rev-vdW-DF2 predicts that the surface reaction SiH4* → SiH3* + H* over Ir(111) in the presence of 1.9 adsorbed acac groups per nm² (1.61 nm² cell, acac: acetylacetonate) (remark: not checked against measurements; an adsorbed state may be short-lived; it may split as it lands; a bond is so stretched that an adsorbate may be little more than its pieces) has an energy change of the surface reaction, each species adsorbed on its own of -2.28 eV. r2SCAN on r2SCAN+rVV10 geometries predicts that the reaction Al-O + H2O → Al-OH + H-O of one molecule with one Al-O bond in amorphous LaAlO3 (at one 1.75 Å bond picked as typical, with the attacked Al bonded to 4 O, and the leaving O to 2 Al and 2 La at angles of 85°, 121° and 126° to the bond) (remark: the same calculation in r2SCAN+rVV10 missed its lab check on reaction energies; a learned potential made the glass; other bonds change too; the search is unsure in glasses with a metal) has a net reaction energy E_rxn (reference: molecule in vacuum and empty glass matrix, negative values favorable) of 0.45 eV. RPBE//rev-vdW-DF2 gives the breakup of the adsorbed titanium complex Ti(cyclo[CCHCHCHCH])Cl3 into surface-bound TiCl3 and cyclo[CCHCHCHCH] fragments on Ti5Si3(0001) terminated by silicon and titanium (remark: this method puts whole depositions too far uphill; a bond is so stretched that an adsorbate may be little more than its pieces; the program warned about an electronic state) an energy change of the surface reaction, each species adsorbed on its own of -0.67 eV. optB88-vdW//rev-vdW-DF2 predicts that the reaction HCOOH* → HCOO* + H* on Rh(111) precovered with 1.9 acac per nm² (1.57 nm² cell, acac: acetylacetonate) (remark: not checked against measurements) has an energy change of the surface reaction, each species adsorbed on its own of -0.52 eV. rev-vdW-DF2 on r2SCAN+rVV10 geometries predicts that the reaction W-O + HCl → W-Cl + H-O of one molecule with one W-O bond in a-WO3 (lowest obtained in a survey of bonds of the same type) (remark: the same calculation in r2SCAN+rVV10 missed its lab check on reaction energies; a learned potential made the glass; its cells are open ones, with large voids; the search is unsure in glasses with a metal) has a net reaction energy E_rxn (reference: molecule in vacuum and empty glass matrix, negative values favorable) of -1.15 eV. optB88-vdW//rev-vdW-DF2 predicts that CH3N(CH3)CHC(CH2)O* → CH3N(CH2)CHC(CH2)O* + H* on the Ni/Si-terminated NiSi(010) surface (lattice parameters b < a < c) (remark: not checked against measurements) has an energy change of the surface reaction, each species adsorbed on its own of -0.36 eV. RPBE//rev-vdW-DF2 gives SiH4(a) → SiH3(a) + H(a) on the Ru(10-15) surface with a preadsorbed silicon density of 5.9 atoms/nm² (1.35 nm² surface supercell) (remark: not checked against measurements; it may split as it lands) an energy change of the surface reaction, each species adsorbed on its own of -1.00 eV. r2SCAN+rVV10 gives the etch step (*Si)2(*SiH)SiH + H2O2(g) → (*Si)(*SiH)SiH(OH) + *Si(OH) (H2O2 breaking the Si-Si back bond; doped with P; P in place of a subsurface Si, two bonds from the site) on Si(100)-(2×1):H with one H per dimer atom (1.18 nm² supercell) (remark: not checked against measurements; a state is metallic, and so sensitive to the k-mesh; for very heavy doping, and the dopant's effect is uncertain by about 0.1 eV) a ΔE (separated reactants → product) of -4.08 eV. r2SCAN+rVV10//rev-vdW-DF2 gives the reaction Al(N(CH3)2)3* → Al(N(CH3)2)2* + N(CH3)2* on Al/Cu-terminated η2-CuAl(001) (axes b < c < a) (remark: this method puts whole depositions too far uphill) an energy change of the surface reaction, each species adsorbed on its own of -0.21 eV. RPBE//r2SCAN+rVV10 gives the etch step *MgCl + HCl(g) → *MgCl-Cl + H (on 1 O) (HCl splitting its H-Cl bond; once the site has reacted with 1 HCl) on bare MgO(100) (1.41 nm² cell) (remark: not checked against measurements; other bonds change too) a ΔE (separated reactants → product) of -0.37 eV. rev-vdW-DF2 gives the reaction Sc(CH3C(O)CHC(CH2)O)* → Sc* + CH3C(O)CHC(CH2)O* on Sc/Si-terminated ScSi(010) (axes c < a < b) (remark: this method puts whole depositions too far uphill) an energy change of the surface reaction, each species adsorbed on its own of 1.56 eV. HSE06-D3(BJ)//r2SCAN+rVV10 predicts that the reaction N-H* + N-Zr(C5H5)(NMe2)2* → (N)2Zr(C5H5)(NMe2)* + HNMe2 (later ligand exchange; following N-H* + ZrCp(NMe2)3 → N-Zr(C5H5)(NMe2)2* + HNMe2; the grafted Zr is bonded to one NH of the surface) on β-Si3N4(0001) slab with 6.0 NH2 and 6.0 NH surface sites per nm² (1.50 nm² surface cell) (remark: not checked against measurements; may be largely strain) has an E(separated products) − E(initial state) of 0.35 eV, a surface reaction energy before desorption of the gaseous product of -0.12 eV and a ΔE for desorption of the volatile product of 0.47 eV. rev-vdW-DF2 predicts that the loss of one F atom from adsorbed HfHF to the Hf/N-terminated HfN(100) surface, leaving HfH* and F* (remark: this method puts whole depositions too far uphill) has an energy change of the surface reaction, each species adsorbed on its own of 0.88 eV. RPBE//rev-vdW-DF2 predicts that the reaction SiH3CH3* → CH3* + SiH3* on Co/Si-terminated CoSi(100) precovered with 4.3 PF3 per nm² (1.17 nm² cell) (remark: not checked against measurements) has an energy change of the surface reaction, each species adsorbed on its own of 0.42 eV. r2SCAN+rVV10//rev-vdW-DF2 gives the reaction WO(C2H5)Cl3* → WO(C2H4)Cl3* + H* on W(110) (remark: this method puts whole depositions too far uphill) an energy change of the surface reaction, each species adsorbed on its own of -1.02 eV. ωB97M-V//r2SCAN+rVV10 predicts that the reaction CH3* + H* → CH4(g) (recombinative desorption) at two bonded surface atoms (Ga-CH3 and N-H) on otherwise uncovered (110) surface of GaAs (surface cell area 1.35 nm²) (remark: not checked against measurements) has a ΔE to the non-interacting products (reaction energy) of 1.01 eV, a surface reaction energy excluding product desorption of 0.78 eV and an energy cost of desorbing the gaseous product from the surface of 0.23 eV.